formula & space group & experiment & functional & result \\
\hline
tetragonal Li₂Zr₂CoIrSn₂ & P4̄m2, No. 115 & - & DFT-HSE06 & computed smallest direct band-gap energy Eg,dir 1.91 eV; computed electronic band gap Eg with SOC included 1.39 eV; computed spin-orbit-corrected direct band-gap energy 1.88 eV \\
triclinic C₁₅H₁₈N₂ & P1̄, No. 2 & - & DFT-HSE06 & computed smallest direct band-gap energy Eg,dir 4.02 eV; computed electronic band gap Eg with SOC included 3.97 eV \\
quadruple perovskite YMn₃Al₄O₁₂ & - & - & DFT-HSE06 & computed smallest direct band-gap energy Eg,dir 4.41 eV \\
monoclinic Tl₂Au₂P₂Se₆ & C2/m, No. 12 & - & GW (G₀W₀@r²SCAN) & computed smallest direct band-gap energy Eg,dir 2.01 eV; quasiparticle renormalization factor Z at the VBM 0.76; QP weight at the CBM 0.78; computed electronic band gap Eg with SOC included 1.88 eV; computed spin-orbit-corrected direct band-gap energy 1.97 eV \\
cubic GaMo₄Se₄S₄ & F4̄3m, No. 216 & - & DFT-HSE06 & computed smallest direct band-gap energy Eg,dir 0.99 eV \\
monoclinic Ca₂Bi₁₀O₁₇ & Cm, No. 8 & - & r²SCAN+rVV10 & computed smallest direct band-gap energy Eg,dir 1.55 eV; computed electronic band gap Eg with SOC included 1.50 eV \\
finnemanite (Pb₅As₃O₉Cl) & - & - & DFT-HSE06 & computed smallest direct band-gap energy Eg,dir 3.78 eV; computed electronic band gap Eg with SOC included 3.40 eV; computed spin-orbit-corrected direct band-gap energy 3.54 eV \\
CsNaTc2O8 & R-3m & - & DFT-r2SCAN & computed smallest direct band-gap energy Eg,dir 3.94 eV \\
NaAuH2 & R-3m & - & DFT-HSE06 & computed smallest direct band-gap energy Eg,dir 2.75 eV; computed electronic band gap Eg with SOC included 2.48 eV; computed spin-orbit-corrected direct band-gap energy 2.57 eV \\
BaBi2B4O10 & P21/c & - & DFT-r2SCAN & computed smallest direct band-gap energy Eg,dir 3.96 eV; computed electronic band gap Eg with SOC included 3.51 eV \\
orthorhombic Bi₂GeO₅ & Cmc2₁, No. 36 & Bi2GeO5 (orthorhombic, Cmc21): optical gap 3.35 eV (powder, nanostructure, from absorption edge near 370 nm, nanosheet microflowers, UV-vis diffuse reflectance) & DFT-HSE06 & computed smallest direct band-gap energy Eg,dir 3.86 eV; computed electronic band gap Eg with SOC included 3.48 eV; computed spin-orbit-corrected direct band-gap energy 3.64 eV \\
barite-type SrSO₄ & - & - & DFT-HSE06 & computed smallest direct band-gap energy Eg,dir 8.17 eV; computed electronic band gap Eg with SOC included 8.09 eV \\
LiAu3TiTe4 & P-43m & - & DFT-HSE06 & computed smallest direct band-gap energy Eg,dir 1.77 eV; computed electronic band gap Eg with SOC included 1.43 eV; computed spin-orbit-corrected direct band-gap energy 1.73 eV \\
Cu7V6O19 & P-1 & - & r²SCAN+U & computed smallest direct band-gap energy Eg,dir 0.50 eV \\
rhombohedral Sc₂CS & R3̄m, No. 166 & - & DFT-HSE06 & computed smallest direct band-gap energy Eg,dir 1.11 eV; computed electronic band gap Eg with SOC included 0.20 eV; computed spin-orbit-corrected direct band-gap energy 1.11 eV \\
hexagonal Ba₂EuI₆ & P6̄2m, No. 189 & - & DFT-HSE06 & computed smallest direct band-gap energy Eg,dir 2.84 eV; computed electronic band gap Eg with SOC included 2.50 eV \\
monoclinic Cs₅H₃Br₂ & C2/m, No. 12 & - & DFT-HSE06 & computed smallest direct band-gap energy Eg,dir 3.87 eV; computed electronic band gap Eg with SOC included 3.83 eV \\
orthorhombic TlNbV₂O₈ & Pnma, No. 62 & - & DFT-HSE06 & computed smallest direct band-gap energy Eg,dir 3.70 eV; computed electronic band gap Eg with SOC included 3.65 eV; computed spin-orbit-corrected direct band-gap energy 3.69 eV \\
rhombohedral ordered K₀.₆₂₅Na₀.₃₇₅Cl & R3̄m, No. 166 & - & DFT-HSE06 & computed smallest direct band-gap energy Eg,dir 6.48 eV; computed electronic band gap Eg with SOC included 6.44 eV \\
triclinic C₂₈H₄₀B₂N₈Ni & P1̄, No. 2 & - & DFT-HSE06 & computed smallest direct band-gap energy Eg,dir 4.70 eV; computed electronic band gap Eg with SOC included 4.65 eV \\
trigonal CsCuZnF₆ & P312, No. 149 & - & DFT-HSE06 & computed smallest direct band-gap energy Eg,dir 3.78 eV \\
weberite-type Gd₃TaO₇ & C222₁, No. 20 & - & DFT-HSE06 & computed smallest direct band-gap energy Eg,dir 5.36 eV; computed electronic band gap Eg with SOC included 5.02 eV \\
trigonal NaPd₂S₃ & P3̄m1, No. 164 & - & DFT-HSE06 & computed smallest direct band-gap energy Eg,dir 1.55 eV; computed electronic band gap Eg with SOC included 1.36 eV \\
tetragonal BaY₂F₈ & P4/mmm, No. 123 & - & DFT-HSE06 & computed smallest direct band-gap energy Eg,dir 8.44 eV; computed electronic band gap Eg with SOC included 8.44 eV \\